We ran HSE06@PBE on AlInPSb(112̄0) in R3m (film thickness 8.5 Å) and found that its electron affinity is 3.68 eV. When KCsS(110) in F4̄3m (film thickness 10.9 Å) is calculated with PBEsol, the electron affinity is 1.39 eV. When Ga₃PAsSb(112̄0) in P3m1 (film thickness 4.1 Å) is calculated with PBEsol, the electron affinity is 3.76 eV. When Se substituting for Te (site 1 of 3) in a sheet of BiSb3S3Te3 (1 in 6) is calculated with PBEsol+D3 (remark: doubtful), the electron affinity is 4.31 eV.